Simulation summary

## orthorhombic Fe2Cu2Ba3O5Se2 in Fmmm, No. 69
r2SCAN+rVV10 results
remark: not the ground state; doubtful: the run may have ended in a false, metastable or unconverged electronic or spin state
density of states within about 0.4 eV of the Fermi energy: 0.270 states/eV per atom
spin polarization around the Fermi energy: -44.58 %
maximum spin magnetic moment on a single atom: 3.802 μB

## monoclinic Mg2SiGeO6 in C2/m, No. 12
vdW-DF2 results
cell volume per atom: 9.3 Å3/atom

## Ti4N2PSb in P-6m2, neutral Sb vacancy, 32-atom cell
HISS results
density of states within about 0.4 eV of the Fermi energy: 0.382 states/eV per atom

## (110) orthorhombic AuV2S4 surface in Imm2, No. 44, film thickness 12.3 Å
rMS-RPBEl results
electron affinity: 4.56 eV

## gamma-CuTi-type AgTi, Cu_{Ag}, 1 out of 16
HSE06 results
density of states within about 0.4 eV of the Fermi energy: 0.317 states/eV per atom

## AlV2C MAX phase in P6_3/mmc, No. 194, Pb_{V}, doped with 25% lead
PBEsol results
remark: doubtful: the cells may differ in a second way, such as a distortion that only some of them made, so their differences needn't come from the stated change
density of states within about 0.4 eV of the Fermi energy: 0.570 states/eV per atom

## (11-20) rhombohedral CsIBr2 surface in R-3m, No. 166, film thickness 16.1 Å
HSE06 results
surface energy per unit area: 0.05 J/m²

## ZnRhHf2, (110) slab, thickness of about 9 Å, with substitution of the outermost Rh by Ir
r2SCAN results
vacuum work function: 4.28 eV

## triclinic HgCd5S2Se4 in P1, No. 1
r2SCAN results
volumetric mass density: 5.682 g/cm³
average distance from each atom to its closest neighbor: 2.587 Å
lattice parameter along the a axis: 7.421 Å
unit-cell parameter b: 7.423 Å
length of lattice vector c: 7.424 Å
mean nearest-neighbour (NN) distance of cadmium for a coordination number of 4: 2.624 Å

## orthorhombic Al2GaInScN5 in C222_1, No. 20
r2SCAN results
remark: doubtful
orientationally averaged effective hole mass (harmonic average): 2.025 m_e

## orthorhombic MoW6Ta in Cmmm, No. 65, neutral V_{W} (site 2 of 3), 32-atom supercell
HSE06 results
density of states within about 0.4 eV of the Fermi energy: 0.362 states/eV per atom

## triclinic Pd4Zr3Sb4 in P1, No. 1, neutral V_{Sb} (site 3 of 4), 33-atom supercell, elemental reference states
LDA results
remark: doubtful: it includes the strain energy of another functional's geometry
defect formation energy: 3.51 eV

## hexagonal Ag6Y2Ca in P6/mmm, No. 191
PET-OMat-S (machine-learned potential) results
remark: without LO-TO splitting
highest-frequency Γ mode without LO–TO splitting: 167 1/cm

## Sn2ZnO3 in Pmn21, sheet, 1 layer
HSE06+D3(BJ) results
computed lowest direct band-gap energy E_dir: 3.035 eV

## cubic TiSrO3, Ca_{Ti}, 1 out of 8
r2SCAN+D3(BJ)-ATM results
remark: doubtful: the cell's symmetry or starting geometry may have kept it from a lower structure
computed largest gap near E_F: 2.180 eV
computed electronic gap between occupied and empty levels: 0.000 eV
lab value: undoped TiSrO3 (cubic perovskite, Pm-3m): band gap = 3.2 eV

## orthorhombic IrTaSi in Pnma, No. 62, Pb_{Ir}, 1 out of 8
LDA results
remark: doubtful: it includes the strain energy of another functional's geometry
substitutional energy: 6.23 eV

## Ba2AgSbO6 in I4/m
LDA results
cell volume per atom: 13.9 Å3/atom

## tetragonal Ga4Ni3RuY2 in P-4m2, No. 115, neutral Ru_{Y}, 30-atom supercell, elemental reference states
r2SCAN results
defect formation energy: 4.02 eV

## (010) monoclinic SnGaAu3 surface in P2_1/m, No. 11, film thickness 8.4 Å
r2SCAN results
vacuum work function: 4.66 eV

## cubic InPdZrLi in F-43m, No. 216, Pb_{In}, 1 out of 8
r2SCAN results
substitutional energy: 0.84 eV

## 1T-SiTe2 in P-3m1, Re substituting for Si, 1 in 9
r2SCAN+rVV10 results
substitutional energy: 0.04 eV

## hexagonal ZnCsAs in P6_3/mmc, No. 194, neutral F_{i}, 24-atom supercell
TPSS results
remark: doubtful
computed largest gap near E_F: 0.518 eV

## (100) tetragonal Sn2Pb3SeTe4 surface in I4/mmm, No. 139, film thickness 8.9 Å
HSE06 results
electron affinity: 3.81 eV

## triclinic PtCl2Br2 in P-1, No. 2, Te_{Br}, 1 out of 14
r2SCAN+D3(BJ) results
remark: doubtful
computed largest gap near E_F: 0.462 eV

## monoclinic Zn9Sc2Ca in C2/m, No. 12, Al_{Zn} (site 2 of 3), 1 out of 27
r2SCAN results
lattice parameter along the a axis: 9.147 Å
unit-cell parameter b: 5.282 Å
length of lattice vector c: 8.887 Å
mean distance between the dopant and its 6 nearest neighbours: 2.636 Å
relative change in volume per atom: 0.317 %

## TiCl3 in C2/c, neutral Cl vacancy (site 3 of 3), 32-atom cell
r2SCAN+D3(BJ)-ATM results
total spin moment m_s of the cell: 9 μB
maximum spin magnetic moment on a single atom: 1.186 μB

## monoclinic CrSrF5 in C2/c, No. 15
SCAN+rVV10 results
maximum spin magnetic moment on a single atom: 2.819 μB

## tetragonal In2CdSe4 in I4_1/amd, No. 141
r2SCAN results
lattice parameter along the a axis: 8.090 Å
length of lattice vector c: 11.44 Å

## trigonal GeSb4Se4 in P-3m1, No. 164, As_{Ge}, 1 out of 4
HSE06 results
remark: doubtful: it includes the strain energy of another functional's geometry
substitutional energy: 1.27 eV

## rhombohedral PbZnF6 in R-3, No. 148
LDA results
computed largest gap near E_F: 3.496 eV
computed electronic gap between occupied and empty levels: 1.906 eV

## Sb6SeS5 in P1
HSE06+D3(BJ) results
remark: doubtful
density of states within about 0.4 eV of the Fermi energy: 0.066 states/eV per atom

## (100) tetragonal PdRb2H4 surface in I4/mmm, No. 139, film thickness 15.0 Å
r2SCAN+rVV10 results
remark: doubtful: it includes the strain energy of another functional's geometry
surface energy per unit area: 0.29 J/m²